Computed values

crystal & system & functional & remark & result \\
\hline
isolated system of one neutral niobium atom and one neutral iodine atom & ΔE = E_pair − ΣE_atom, lowest electronic state identified & scalar-relativistic r2SCAN & not checked against measurements & V(r = 0.8 Å) 626.7 eV; V(r = 0.9 Å) 399.4 eV; V(r = 1 Å) 264.7 eV; V(r = 1.1 Å) 178.7 eV; V(r = 1.2 Å) 121.5 eV; V(r = 1.3 Å) 83.25 eV \\
gas-phase dissociative ionization e⁻ + AlH(OMe) → AlH + OCH3⁺ (rearranged) + 2 e⁻ & - & CCSD(T)//ωB97X-D3(BJ) & not checked against measurements & thermochemical threshold at 0 K 10.59 eV \\
amorphous TiO2 with 4.1 OH/nm² & reaction O-H* + Ru(tmm)(CO)3 → O-Ru(CO)3(tmm·H)* (Ru(tmm)(CO)3 = tricarbonyl(trimethylenemethane)ruthenium) at a full inhibitor layer of 3-hexyne (bound by hexyne + H* → C6H11*; 2.7 per nm²), supercell area 1.46 nm², p_gas = 10 Pa & transition-state theory on rev-vdW-DF2//r2SCAN+rVV10 & not checked against measurements; one patch of a glass that a learned potential made; with estimated vibrations & Arrhenius activation energy of the reaction from the adsorbed state at 250 °C 2.03 eV; log10(k/s⁻¹) from the adsorbed state at 250 °C -6.9; common logarithm of the rate coefficient for the reverse process (per second) at 250 °C 4.2; log10 of forward reaction events per site per second at 250 °C, disregarding the reverse reaction -17.6 \\
hydroxylated monoclinic HfO2(-111) slab carrying 2.3 bridging and 2.3 terminal OH groups per square nanometer & band of the torsion of OH bonded to Hf (mixed with the motion of the slab's own bonds; one mode per cell) at the reacting site before the step O-H* + Hf(OMe)4 → O-Hf(OMe)3* + MeOH, 1.3 nm² surface cell & r2SCAN+rVV10 & less sure, as it couples to atoms that were held & band composition (share of the assigned motion) 63 % \\